{"formula": "amorphous SiO₂ with 4.1 OH/nm²", "case": "reaction O-H* + RuCp2 → O-Ru(C5H5)* + CpH (RuCp2 = bis(cyclopentadienyl)ruthenium), 1.45 nm² cell", "xc": "ωB97M-V//r2SCAN+rVV10", "remark": "not checked against measurements; includes a surface proton's move; one patch of a glass that a learned potential made; the reference surface relaxed to a lower form; the slab has a lower form", "ΔE, separated reactants → adsorbed products [eV]": 0.68, "ΔE_rxn (separated reactants → separated products) [eV]": 1.60, "by-product desorption energy [eV]": 0.92}